Calculations on Se_As at the Ga core of the 30° Shockley partial dislocation in AsGa in F-43m (Burgers vector 1/6⟨112⟩, line along ⟨110⟩, glide plane (111), core structure: glide set, with its core atoms paired along the line, one defect per 16.0 Å of line) with HSE06 on r2SCAN geometries (remark: not checked against measurements) yield a ground-state charge of the core-segregated defect with E_F at the middle of the band gap of 1 e and a lowest-formation-energy charge state in the bulk crystal, E_F at midgap of 1 e.
Calculations on selenium on the phosphorus sublattice at the P-core 30° Shockley partial dislocation in InP in F-43m (Burgers vector 1/6⟨112⟩, line along ⟨110⟩, glide plane (111), core structure: glide set, with its core atoms paired along the line, one defect per 16.7 Å of line) with HSE06 on r2SCAN geometries (remark: not checked against measurements) yield a ground-state charge of the core-segregated defect with E_F at the middle of the band gap of 1 e and a lowest-formation-energy charge state in the bulk crystal, E_F at midgap of 1 e.
With HSE06 on r2SCAN geometries, we obtain for an isolated Mo atom dissolved in sp²-bonded a-BN (Fermi level at mid-gap) (remark: not checked against measurements; the glass is a bond-switching model) a most stable charge state of 1 e.
With DD-PBE0 on r2SCAN geometries, we obtain for an extra Ti atom in amorphous Al3O3N (Fermi level at mid-gap) (remark: not checked against measurements; a learned potential made the glass) a most stable charge state of 3 e.
With HSE06 on r2SCAN geometries, we obtain for a single interstitial Y atom in a-AlN (Fermi level at mid-gap) (remark: not checked against measurements; a learned potential made the glass) a most stable charge state of 1 e.
Calculations on an extra Li atom in amorphous GeSe (Fermi level at mid-gap) with r2SCAN+rVV10 on r2SCAN geometries (remark: not checked against measurements; a learned potential made the glass) yield a most stable charge state of 1 e.
Calculations on a single interstitial Rh atom in a-Hf2Si2O5N2 (Fermi level at mid-gap) with HSE06 on r2SCAN geometries (remark: not checked against measurements; a learned potential made the glass) yield a most stable charge state of 1 e.
Calculations on an isolated Mg atom dissolved interstitially in a-C:H (H atomic fraction 36%) (Fermi level at mid-gap) with r2SCAN+rVV10 on r2SCAN geometries (remark: not checked against measurements; the glass is a bond-switching model; no lower charge was tried) yield a most stable charge state of 0.00 e.
Calculations on a single interstitial Sn atom in a-Ta3N5 (Fermi level at mid-gap) with PBEsol on r2SCAN geometries (remark: not checked against measurements; a learned potential made the glass) yield a most stable charge state of 4 e.
With HSE06 on r2SCAN geometries, we obtain for N_C at the Si core of the 30° Shockley partial dislocation in CSi in F-43m (Burgers vector 1/6⟨112⟩, line along ⟨110⟩, glide plane (111), core structure: glide set, with its core atoms paired along the line, one defect per 12.3 Å of line) (remark: not checked against measurements) a ground-state charge of the core-segregated defect with E_F at the middle of the band gap of 1 e and a lowest-formation-energy charge state in the bulk crystal, E_F at midgap of 1 e.
With r2SCAN+rVV10 on r2SCAN geometries, we obtain for a single interstitial Ti atom in a-HfO2 (Fermi level at mid-gap) (remark: not checked against measurements; a learned potential made the glass) a most stable charge state of 4 e.
With HSE06 on r2SCAN geometries, we obtain for a single interstitial Pt atom in a-Al2O3 (Fermi level at mid-gap) (remark: not checked against measurements; a learned potential made the glass) a most stable charge state of 0.00 e.
Calculations on an extra Ni atom in amorphous Zn2SiO4 (Fermi level at mid-gap) with DD-PBE0 on r2SCAN geometries (remark: not checked against measurements; a learned potential made the glass) yield a most stable charge state of 2 e.
With HSE06 on r2SCAN geometries, we obtain for interstitial H at the Frank partial of vacancy type in Si in Fd-3m (Burgers vector 1/3⟨111⟩, line along ⟨110⟩, fault plane (111), core structure: 5/7 ring, with every atom fourfold, one defect per 15.4 Å of line) (remark: not checked against measurements) a ground-state charge of the core-segregated defect with E_F at the middle of the band gap of 0.00 e, a lowest-formation-energy charge state in the bulk crystal, E_F at midgap of 1 e, an ε(+1/0) − E_VBM,bulk at the core of 0.55 eV, an ε(0/-1) − E_VBM,bulk at the core of 0.69 eV and a charge transition level ε(+1/-1) in the bulk, relative to the VBM of 0.81 eV.
Calculations on an extra Ir atom in amorphous La2Si2O7 (Fermi level at mid-gap) with DD-PBE0 on r2SCAN geometries (remark: not checked against measurements; a learned potential made the glass) yield a most stable charge state of 1 e.
With HSE06 on r2SCAN geometries, we obtain for C_As at the B core of the 30° Shockley partial dislocation in AsB in F-43m (Burgers vector 1/6⟨112⟩, line along ⟨110⟩, glide plane (111), core structure: glide set, with its core atoms paired along the line, one defect per 13.5 Å of line) (remark: not checked against measurements) a ground-state charge of the core-segregated defect with E_F at the middle of the band gap of -1 e and a lowest-formation-energy charge state in the bulk crystal, E_F at midgap of -1 e.
With HSE06 on r2SCAN geometries, we obtain for Cd on Zn's site at the Zn core of the 30° Shockley partial in ZnTe in F-43m (Burgers vector 1/6⟨112⟩, line along ⟨110⟩, glide plane (111), core structure: glide set, unreconstructed, one defect per 17.3 Å of line) (remark: not checked against measurements) a ground-state charge of the core-segregated defect with E_F at the middle of the band gap of 0.00 e and a lowest-formation-energy charge state in the bulk crystal, E_F at midgap of 0.00 e.
Calculations on Be_Al at the As core of the 90° Shockley partial dislocation in AlAs in F-43m (Burgers vector 1/6⟨112⟩, line along ⟨110⟩, glide plane (111), core structure: glide set, with the double-period reconstruction, one defect per 16.1 Å of line) with HSE06 on r2SCAN geometries (remark: not checked against measurements) yield a ground-state charge of the core-segregated defect with E_F at the middle of the band gap of -1 e and a lowest-formation-energy charge state in the bulk crystal, E_F at midgap of -1 e.
With HSE06 on r2SCAN geometries, we obtain for a single interstitial Ir atom in a-CaMgSi2O6 (Fermi level at mid-gap) (remark: not checked against measurements; a learned potential made the glass) a most stable charge state of 1 e.
With r²SCAN, we obtain for an extra In atom in amorphous Zn2SiO4 (Fermi level at mid-gap) (remark: not checked against measurements; a learned potential made the glass) a most stable charge state of 3 e.
With r2SCAN+rVV10 on r2SCAN geometries, we obtain for an extra Mg atom in amorphous Na2Si2O5 (Fermi level at mid-gap) (remark: not checked against measurements; a learned potential made the glass) a most stable charge state of 2 e.
With PBEsol on r2SCAN geometries, we obtain for a single interstitial Mg atom in a-WO3 (Fermi level at mid-gap) (remark: not checked against measurements; a learned potential made the glass) a most stable charge state of 2 e.
Calculations on H_N at an (a+c)-type threading mixed dislocation in AlN in P63mc (Burgers vector 1/3⟨11-23⟩, line along [0001], glide plane (1-100), lowest core structure found, one defect per 10.0 Å of line) with HSE06 on r2SCAN geometries (remark: not checked against measurements) yield a ground-state charge of the core-segregated defect with E_F at the middle of the band gap of 2 e, a lowest-formation-energy charge state in the bulk crystal, E_F at midgap of 2 e, an ε(+2/0) − E_VBM,bulk at the core of 3.02 eV, an ε(0/-2) − E_VBM,bulk at the core of 3.63 eV, a charge transition level ε(+2/0) in the bulk, relative to the VBM of 3.15 eV and a charge transition level ε(0/-1) in the bulk, relative to the VBM of 4.75 eV.
With DD-PBE0 on r2SCAN geometries, we obtain for a single interstitial Ga atom in a-HfO2 (Fermi level at mid-gap) (remark: not checked against measurements; a learned potential made the glass) a most stable charge state of 3 e.